DFT results

CaRuO4 (space group I41/a); PBEsol+DMFT (remark: not the ground state); largest lasting magnetic moment of any d shell in the paramagnetic regime: 1.278 μB; largest unscreened (instantaneous) d-shell local moment: 1.959 μB
MoPdPt (space group Cmmm); PET-OMat-S (machine-learned potential); VRH shear modulus G: 92.53 GPa; polycrystalline Young's modulus (Hill): 242.0 GPa; Poisson's ratio (Voigt–Reuss–Hill average): 0.308; longitudinal sound speed in the polycrystalline material: 4.821 km/s; transverse acoustic velocity v<sub>T</sub> in polycrystalline form: 2.540 km/s; θ<sub>D</sub> from the mean sound velocity: 340.3 K
TiNiAl4 (space group F222); HSEsol+SOC; D(E) averaged from about 0.2 eV below to about 0.2 eV above E<sub>F</sub>: 0.430 states/eV per atom
Mg2Hg3Te5 (space group I-4m2); PBEsol; VRH shear modulus G: 12.80 GPa; polycrystalline Young's modulus (Hill): 34.63 GPa; C<sub>11</sub>: 62.29 GPa; C<sub>12</sub>: 23.52 GPa; C<sub>13</sub>: 33.74 GPa
In5GaP6 (space group P3m1), +2% biaxial strain in the (0001) plane; PBEsol; theoretical energy gap: 0.31 eV
WNb3S7Te (space group Pm), -1.2% biaxial strain in the (001) plane; r2SCAN+rVV10; D(E) averaged from about 0.4 eV below to about 0.4 eV above E<sub>F</sub>: 0.556 states/eV per atom; strain energy: 4.748 meV/atom; mean biaxial stress (tension positive): -3.012 GPa
Au<sub>4</sub>Pd<sub>4</sub>Ge (space group I4/mmm); r2SCAN+SOC; cell volume per atom: 16.1 Å³/atom
Ge<sub>3</sub>SSe<sub>3</sub>Te<sub>2</sub> (space group P3m1); r2SCAN+D3(BJ); cell volume per atom: 23.9 Å³/atom